First-principles data

At the HSE06-D3(BJ)//r²SCAN+rVV10 level, the reaction O-Si(SiCl3)Cl2* + glycol → O-Si(SiCl3)Cl(OCH2CH2OH)* + HCl (co-reactant's ligand exchange; following O-H* + Si2Cl6 → O-Si(SiCl3)Cl2* + HCl; the grafted Si is bonded to one O of the surface; SiCl3 = trichlorosilyl) on (101)-oriented alpha-cristobalite SiO2 with a silanol number of 4.9 OH/nm2 (all single silanols) (1.63 nm² cell) (remark: not checked against measurements) shows a ΔE_ads of the pre-reaction complex (negative when bound) of -1.00 eV, an energy of the separated products relative to the separated reactants of -0.29 eV, an energy of reaction ΔE_r at the most favourable site studied (reactants and products both separated) of -0.61 eV, a reaction energy ΔE_r before product desorption, referenced to the separated reactants of -0.83 eV and a gaseous product desorption energy of 0.53 eV. At the r²SCAN+rVV10 level, the ligand transfer F* + AlF(CH3)2 → CH3* + AlF2(CH3), which hands CH3 to a top Zn atom (originally bonded to 4 F and 1 O) on fluorinated hexagonal wurtzite (P6_3mc) ZnO(10-10) with 11.9 F/nm² (1.34 nm² cell) (remark: not checked against measurements; the surface is metastable, as it has a lower form) shows a ΔE_ads before reaction (negative if bound) of -1.85 eV, a net reaction energy including product desorption, relative to the separated reactants of -0.41 eV, a ΔE from separated reactants to adsorbed products, prior to desorption of -2.31 eV, an E_des of the gaseous product of 1.91 eV and a reaction energy from the separated reactants to the separated products, in the surface's lowest form found of -0.57 eV. According to RPBE//r²SCAN+rVV10, the ligand transfer F* + Sn(acac)2 → acac* + SnF(acac), which hands acac to a top Y atom (originally bonded to 8 F) on YF3 (010) (1.66 nm² cell) (remark: not checked against measurements) has a ΔE_ads before reaction (negative if bound) of 0.81 eV, a net reaction energy including product desorption, relative to the separated reactants of 0.38 eV, a ΔE from separated reactants to adsorbed products, prior to desorption of 0.64 eV, an E_des of the gaseous product of -0.26 eV and a reaction energy from the separated reactants to the separated products, in the surface's lowest form found of 0.18 eV. At the r²SCAN+rVV10 level, the etch step (*N)2SiF2 + H2O(g) → (*N)SiF2(OH) + *NH (H2O breaking the Si-N back bond; once the site has reacted with 1 HF; the site also has a dative bond to *NH2) on (0001)-oriented β-Si3N4 capped with F and NH at respective areal densities of 6.0 and 6.0 per nm² (1.50 nm² cell) (remark: not checked against measurements) shows a ΔE_ads prior to reaction (< 0 when bound) of -0.43 eV. According to RPBE//r²SCAN+rVV10, the ligand transfer F* + AlH(CH3)2 → H* + AlF(CH3)2, which hands H to a top Hf atom (originally bonded to 6 F) on HfF4 (amorphous) (1.39 nm² cell) (remark: not checked against measurements; one site of one small amorphous model) has a ΔE_ads before reaction (negative if bound) of -1.10 eV, a net reaction energy including product desorption, relative to the separated reactants of 0.36 eV, a ΔE from separated reactants to adsorbed products, prior to desorption of -0.39 eV and an E_des of the gaseous product of 0.76 eV. At the ωB97M-V//r²SCAN+rVV10 level, the ligand transfer Cl* + HI → I* + HCl, which hands I to a top La atom (originally bonded to 8 Cl) on LaCl3 (10-10) (1.96 nm² cell) (remark: not checked against measurements) shows a ΔE_ads before reaction (negative if bound) of -0.49 eV, a net reaction energy including product desorption, relative to the separated reactants of 0.14 eV, a ΔE from separated reactants to adsorbed products, prior to desorption of -0.25 eV, an E_des of the gaseous product of 0.39 eV and a reaction energy from the separated reactants to the separated products, in the surface's lowest form found of -0.06 eV. At the RPBE//r²SCAN+rVV10 level, the reaction PH2C(CH3)3(g) → PHC(CH3)3* + H* (dissociative adsorption) at facing atoms of two dimer rows (bare Si and bare Si) on unpassivated, adsorbate-free Si(001) surface, 2×1 (2.36 nm² cell) (remark: not checked against measurements) shows an adsorption energy of the reactant before it reacts (negative values mean binding) of -0.84 eV. According to r²SCAN+rVV10, the etch step (*Si)2CH2 + H(g) → (*Si)CH3 + *Si• (H• breaking the C-Si back bond, from the C side; once the site has reacted with 1 H2) on H-terminated 4H-SiC(000-1) (one H per surface C atom) (0.98 nm² cell) (remark: not checked against measurements; on the hexagonally stacked one of this polytype's two terraces) has a ΔE_ads prior to reaction (< 0 when bound) of -0.09 eV and a ΔE_rxn from isolated reactants to product of -1.67 eV. At the HSE06-D3(BJ)//r²SCAN+rVV10 level, the ligand transfer O* + COF2 → O-COF* + F*, which hands F to a top Al atom (originally bonded to 3 O) on unmodified α-Al2O3(0001) surface (1.37 nm² cell) (remark: not checked against measurements) shows a ΔE_ads before reaction (negative if bound) of -1.20 eV, a reaction energy referenced to the separated reactants of -2.09 eV and an energy of reaction at the most stable site found, referenced to the separated reactants of -2.65 eV. According to HSE06-D3(BJ)//r²SCAN+rVV10, the reaction O-H* + SiCl4 → O-SiCl3* + HCl (first ligand exchange) on hydroxylated In2O3(111) surface of the bixbyite phase, with 3.4 bridging OH per nm² (1.78 nm² cell) (remark: not checked against measurements; includes a rearrangement of the surface) has a ΔE_ads of the pre-reaction complex (negative when bound) of -1.68 eV. According to rev-vdW-DF2//r²SCAN+rVV10, the reaction TiCl4 → TiCl3* + Cl* (dissociative adsorption) on pristine GaAs(110) surface (1.35 nm² cell) (remark: not checked against measurements) has an adsorption energy of the reactant before it reacts (negative values mean binding) of -0.73 eV and an energy of reaction, from isolated reactants to product of -0.81 eV. According to rev-vdW-DF2//r²SCAN+rVV10, the etch step CH3Cl(g) → CH3 (on 1 Ru) + Cl (on 1 Ru) (CH3Cl breaking its C-Cl bond) on pristine RuO2(110) surface (1.18 nm² cell) (remark: not checked against measurements; its electronic state is in doubt; r2SCAN+rVV10's magnetism here may be an artefact) has a ΔE_ads before reaction (negative if bound) of -1.00 eV and a reaction energy referenced to the separated reactants of -0.89 eV.